Task: estimate the DD-PBE0 on HSE06 geometries result for a P dopant on a Si site next to an interstitial H atom in β-trisilicon tetranitride (P63/m, no. 176) (charge -1, spin 1/2, about C1 symmetry, nucleus: Si with 4 N at 1.72 to 1.74 Å, 2.59 Å from the atom with the most spin) (remark: this charge is never the stable one; the isotropic part lacks core polarization).
Answer: ²⁹Si Fermi contact term -15.5 MHz and ²⁹Si dipolar hyperfine coupling T (A∥ = a_iso + 2T) -1.61 MHz

Q: What does r2SCAN+rVV10 give for (0001)-oriented wurtzite AlN between shorted (111)-oriented platinum electrodes (6 cation layers thick, fcc Pt strained to match the film, abrupt interfaces, single domain) (remark: this method missed its lab check; the film is so thin that its interfaces distort its middle; an electrode reconstructed; includes any change in the interface's bonding)?
A: The change in electron Schottky barrier height on polarization reversal (P away from minus toward the electrode) is -0.02 eV, the electron barrier change ΔΦ_n upon switching, scaled to the thick-film limit (polarization away from the electrode minus toward it) is -0.02 eV and the effective screening length is -0.001 angstrom.

Task: estimate the a collision-limit estimate on PBE0-D3(BJ) result for the gas-phase reaction Ge(nBu)Cl3 → GeCl3 + nBu (remark: not checked against measurements).
Answer: maximum possible log10 k∞ at 200 °C, k∞ in s⁻¹ -13.8, maximum possible log10 k∞ at 300 °C, k∞ in s⁻¹ -7.8 and maximum possible log10 k∞ at 400 °C, k∞ in s⁻¹ -3.6

Task: estimate the RPBE//r2SCAN+rVV10 result for the reaction 1/2 H2(g) → H(surface) on bare Ni(100) following hydrogen adsorption, 16.7 × 10¹⁴ cm⁻² H added (0.96 nm² surface cell) (remark: r2SCAN+rVV10 missed its lab check; its electronic state is in doubt).
Answer: mean ΔE_rxn from zero up to this coverage -0.37 eV and avg. reaction energy, initial coverage 12.5 nm⁻², final coverage as stated -0.38 eV

Task: estimate the transition-state theory on ωB97M-V//r2SCAN+rVV10 result for the reaction [C5H13O2Si]* + Ru(tmm)(CO)3 → [C5H13O2Si]Ru(tmm)(CO)2* + CO (Ru(tmm)(CO)3 = tricarbonyl(trimethylenemethane)ruthenium) at a full inhibitor layer of trimethoxy(propyl)silane (bound by Si(nPr)(OMe)3 + H* → SiC5H13O2* + CH4O; 2.8 per nm²) on amorphous SiO2 with 4.1 OH/nm² (10 Pa gas pressure, 1.45 nm² cell) (remark: not checked against measurements; one patch of a glass that a learned potential made; the separated products may be too high; the slab has a lower form; with estimated vibrations).
Answer: activation energy from the local Arrhenius slope for gaseous product desorption at 250 °C 0.19 eV and log10 k in s⁻¹ for the product desorption step at 250 °C 11.6

Q: What does r²SCAN give for a substitutional fluorine impurity (F_O) in amorphous In-Ga-Zn-O of composition In:Ga:Zn = 3:1:1 (on O site, pre-defect bond distances to Zn/In/In = 1.91/2.02/2.03 Å) (remark: a learned potential made the glass; not checked against measurements; one site in one model)?
A: The O vacancy filling energy relative to ½F2 (q = 0 empty, q = +1 filled, E_F at the CBM, negative if exothermic) is -4.19 eV.

Task: estimate the RPBE on rescaled r2SCAN geometries result for H bound to the Al vacancy in NiAl (nickel monoaluminide) (Pm-3m, no. 221) (H surrounded by 2 Ni and 2 Al, one Ni atom transferred from the Ni to the Al sublattice) (remark: not checked against measurements; the lone vacancy reconstructs, with one Ni atom moved from its own site to a site of Al).
Answer: vacancy trapping energy of interstitial hydrogen neglecting zero-point energy (positive when trapping is favorable) 0.62 eV and zero-point-corrected vacancy binding energy E_bind of interstitial H (ZPE from r2SCAN, positive when binding is favorable) 0.61 eV

Q: What does HSE06 on r2SCAN geometries give for a Ga atom (bonded to 4 O at 1.83 to 1.91 Å) (the higher in coupling of 2 such) in amorphous InGaZnO4 quenched at 270 K/ps (defect-free quenched configuration #7) (remark: such values missed their lab check; a learned potential made the glass)?
A: The ⁷¹Ga QCC (C_Q) is 20.8 MHz.

Task: estimate the ωB97X-D3(BJ) result for gaseous AuMe3⁺ (doublet, cation of: trimethylgold).
Answer: zero-point vibrational energy (ZPVE) 2.907 eV

Q: What does transition-state theory on r2SCAN+rVV10 give for bis(ethylcyclopentadienyl)ruthenium adsorbed on a full inhibitor layer of 1,3-dimethylimidazol-2-ylidene (bound by IMe → C5H7N2* + ½ H2; 3.4 per nm²), less one molecule per cell, on clean copper (111) surface (10 Pa gas pressure, 1.48 nm² cell) (remark: not checked against measurements; with estimated vibrations)?
A: The common logarithm of the fraction of sites occupied by the intact molecule at equilibrium at 250 °C, disregarding reactions is -6.7.

Q: What does GGA-PBEsol give for F at the Σ13 (431)[-111] symmetric tilt grain boundary in bcc Mo (one solute atom per 1.01 nm²) (remark: only its sign in r2SCAN was checked against measurements)?
A: The Rice-Wang strengthening energy per solute atom (positive = strengthening, negative = embrittling), solute in its most stable site on either fracture surface is -3.63 eV.

Task: estimate the r²SCAN result for an interstitial Al atom in rutile germanium(IV) oxide (lowest-energy state along the hop path) (remark: not checked against measurements).
Answer: lowest eigenvalue of the elastic dipole tensor in charge state +3, with the Fermi level at the VBM (positive for lattice expansion) 9.0 eV, second-largest principal value of the elastic dipole tensor P_ij at q = +3 with the Fermi level at the valence band edge (positive sign for expansion) 19.4 eV and largest eigenvalue of the defect force-dipole tensor at charge +3, with the Fermi level at the valence band edge (positive when the defect expands the lattice) 35.1 eV

Task: estimate the harmonic transition-state theory on r2SCAN+rVV10//rev-vdW-DF2 result for dissociation of adsorbed Si3H8 into SiH3SiHSiH3* and H* on Si-terminated NiSi2(111) (remark: the same calculation in rev-vdW-DF2 missed its lab check on barriers).
Answer: lg(k_fwd/s⁻¹) at 200 °C 7.7, lg(k_fwd/s⁻¹) at 300 °C 8.5, lg(k_fwd/s⁻¹) at 400 °C 9.1, log10 of the backward rate constant in site⁻¹ s⁻¹ at 300 °C and unit coverages 0.1 and log10 of the reactive sticking coefficient at 300 °C -3.9

Task: estimate the r2SCAN-D4//PBE0-D3(BJ) result for the gas-phase reaction GeCl2(PH3) → GeCl2 + PH3 (remark: not checked against measurements).
Answer: bond strength as the dissociation enthalpy at T = 298 K 45.2 kJ/mol

Task: estimate the PBE0-D3(BJ)/SMD//B3LYP-D4 result for the aqueous cleavage of the Zn-O bond of Zn(OH)(H2O)2-OSn(OH)3 (a cluster model of an oxide of In, Ga, Zn or Sn, such as IGZO or ITO) by HF (3 further explicit waters, etchant at 1 mol/L, a path on which the metal first binds the new group) (remark: this method missed its lab check; the metal has fewer neighbors than in many solids, so may react far more easily than its film; the metal may hold too few waters; ωB97M-V's barriers on metals are below measured ones; forms with a further bridge, which can be much lower, were left out).
Answer: largest free energy barrier at 25 °C measured from the reactants or any preceding minimum 41.4 kJ/mol and log10 of the per-bond transition state theory rate in s⁻¹ at 25 °C in 1 M etchant 5.5

Task: estimate the GGA-PBEsol result for V(Al)-mediated Ga(Al) diffusion in theta-aluminum(III) oxide (C2/m, no. 12) (path: the lowest for long-range travel along one line, charge -3) (remark: a rival form or path lies close; not checked against measurements).
Answer: lowest principal value of the elastic dipole difference, saddle point minus orientation-averaged ground state (positive = expansive) -5.7 eV, intermediate principal component of the activation elastic dipole, saddle point minus orientation-averaged ground state (positive if it expands the crystal) -4.4 eV and largest principal value of the saddle-point elastic dipole tensor relative to the orientationally averaged ground-state dipole tensor (positive for lattice expansion) 5.3 eV

Q: What does ωB97M-V//ωB97X-D3(BJ) give for gaseous Al(SiH3)Cl2 (name: dichloro(silyl)aluminium)?
A: The ΔE_relax (cation, neutral geometry → cation geometry) is -0.88 eV and the E(anion, optimized) − E(anion, neutral geometry) is -0.89 eV.

Task: estimate the r2SCAN on r2SCAN+rVV10 geometries result for the reaction Si-Si + HCl → Si-Cl + H-Si of one molecule with one Si-Si bond in Si40C44H60 model of a-SiC:H at 42 at% H (typical-bond average, N = 3) (remark: barely checked against measurements; the glass is a bond-switching model; probably about 0.2 eV too low, to judge by coupled cluster on molecules; many such bonds gave no path).
Answer: TS energy (relative to the isolated molecule and bare glass) 1.93 eV and activation energy E_a from the lowest-energy pre-reaction state at the bond 1.50 eV

Task: estimate the r2SCAN+rVV10 on r2SCAN geometries result for (110) cleavage of HfN (hafnium(III) nitride) (Fm-3m, no. 225) (cleaved between atomic layers 1.60 Å apart, each surface terminated by both Hf and N) (remark: not checked against measurements; r2SCAN probably overstates the clean faces' magnetism).
Answer: relaxed work of separation W_sep in the 1×1 surface cell (both surfaces combined) 6.14 J/m2, rigid W_sep (both faces together, unrelaxed) 6.64 J/m2 and rigid-block cohesive strength estimated at the separation of maximum traction in r2SCAN 45.7 GPa

Q: What does ωB97X-D3(BJ) give for the transition state for the gas-phase abstraction reaction Nb(CH3)3Cl2 + H → Nb(CH3)3Cl + HCl (on the doublet surface)?
A: The breaking Nb–Cl bond length is 2.36 angstrom, the order of the breaking niobium-chlorine bond from Mayer analysis is 0.98, the bond-forming H···Cl distance is 1.74 angstrom and the Mayer bond index for the forming H-Cl bond is 0.30.

Q: What does ωB97M-V//ωB97X-D3(BJ) give for the gas-phase dissociation SnCl2I2 → SnCl2I + I (remark: not checked against measurements)?
A: The BDE(0 K) is 2.28 eV.

Q: What does HSE give for interstitial H in zinc-blende AlAs (F-43m) (charge -1)?
A: The smallest eigenvalue of the on-site force-constant matrix of H is 2.3 eV/Å², the on-site IFC of H (intermediate axis) is 3.6 eV/Å² and the on-site force constant of H along the stiffest direction is 4.2 eV/Å².

Q: What does scalar-relativistic MP2 give for the argon–molybdenum neutral-atom pair in isolation (lowest-energy state found, with respect to the isolated atoms) (remark: not checked against measurements)?
A: The interaction energy at a separation of 0.8 Å is 310.4 eV, the interaction energy at a separation of 0.9 Å is 193.4 eV, the interaction energy at a separation of 1 Å is 123.6 eV, the interaction energy at a separation of 1.1 Å is 82.29 eV, the interaction energy at a separation of 1.2 Å is 55.26 eV and the interaction energy at a separation of 1.3 Å is 37.61 eV.

Task: estimate the PBE0-D3(BJ) result for the gas-phase reaction Zr(CH2Ph)(NMe2)3 → Zr(NMe2)3 + CH2Ph (remark: not checked against measurements).
Answer: bond strength as the dissociation enthalpy at T = 298 K 267.3 kJ/mol and ΔS(298 K, 1 bar) for the reaction 190 J/(mol K)